Simulation summary

Calculations on Ge5S2Se3 (space group C2/m) with DFT-PBE yield a formation energy from the elements of -0.22 eV/atom.
With DFT-PBE, we obtain for KCrH3 (space group Pm-3m) a formation energy from the elements of 0.02 eV/atom.
In the lab, NiCl2 (R-3m) shows a formation enthalpy of -75.5 kcal/mol (298 K). With rev-vdW-DF2, we obtain for CdCl2-type nickel chloride (space group R-3m) a formation energy from the elements of -0.76 eV/atom.
Calculations on PbCuS2 (space group P4/mmm) with DFT (LDA) yield a formation energy from the elements of -0.17 eV/atom.
With SevenNet-l3i5 (machine-learned potential), we obtain for Al3B3N5P (space group P3m1) (remark: doubtful: it includes the strain energy of another functional's geometry) a formation energy from the elements of -0.65 eV/atom.
With DFT-PBEsol, we obtain for LuLaTa2O8 (lutetium lanthanum tantalum oxide) (space group P2) a formation energy from the elements of -3.34 eV/atom.
With LAK, we obtain for Pb3CdS4 (space group R-3m) (remark: doubtful: it includes the strain energy of another functional's geometry) a formation energy from the elements of -0.72 eV/atom.
Calculations on intermetallic Au5CuSn2 (space group Pmm2) with DFT-PBEsol yield a formation energy from the elements of -0.06 eV/atom.
Calculations on KAlZr2O6 (potassium aluminum zirconium oxide) (space group Amm2) (space group Cm before optimization) with DFT-r2SCAN yield a formation energy from the elements of -3.09 eV/atom.
With DFT-PBE, we obtain for InGaSb2 (indium gallium antimonide) (space group P3m1) a formation energy from the elements of -0.11 eV/atom.
Calculations on GeSn5O6 (space group P4mm) with rev-vdW-DF2 yield a formation energy from the elements of -1.41 eV/atom.
Calculations on As2TaNbO8 (space group Pm) with SevenNet-0 (machine-learned potential) yield a formation energy from the elements of -1.90 eV/atom.
With DFT-PBE, we obtain for intermetallic Fe2CoPt3Ni2 (space group Pmm2) a formation energy from the elements of -0.17 eV/atom.
With revTPSS, we obtain for intermetallic PtZn (space group P63/mmc) a formation energy from the elements of -0.15 eV/atom.
With DFT (LDA), we obtain for Fe4STe3 (space group Amm2) a formation energy from the elements of -0.10 eV/atom.
With WC, we obtain for HfWO5 (hafnium tungsten oxide) (space group Pmn21) (remark: doubtful: it includes the strain energy of another functional's geometry) a formation energy from the elements of -2.78 eV/atom.
With revPBE, we obtain for W2In2BC (space group Amm2) (remark: doubtful: it includes the strain energy of another functional's geometry) a formation energy from the elements of 0.41 eV/atom.
Calculations on intermetallic MnCoNi6 (space group P4/mmm) with DFT-PBE (remark: doubtful: it includes the strain energy of another functional's geometry) yield a formation energy from the elements of -0.03 eV/atom.
Calculations on Ba3HfSn2O9 (barium hafnium tin oxide) (space group P4/mmm) with DFT-r2SCAN yield a formation energy from the elements of -2.92 eV/atom.
With PET-OMat-S (machine-learned potential), we obtain for Ga3PAs2 (space group Cc) a formation energy from the elements of -0.36 eV/atom.
Calculations on TaIrO4 (tantalum iridium oxide) (space group P21/c) with DFT-r2SCAN (remark: doubtful: it includes the strain energy of another functional's geometry) yield a formation energy from the elements of -1.96 eV/atom.
Calculations on MgZn2Se3 (space group P3m1) with MS2 (remark: doubtful: it includes the strain energy of another functional's geometry) yield a formation energy from the elements of -0.87 eV/atom.
With DFT-PBE, we obtain for HfTi3TaN5 (hafnium titanium tantalum nitride) (space group R3m) a formation energy from the elements of -1.56 eV/atom.
In the lab, PdSi (Pnma) shows a formation enthalpy of -54 kJ/mol. With DFT (LDA), we obtain for PdSi (space group Pm-3m) a formation energy from the elements of -0.34 eV/atom.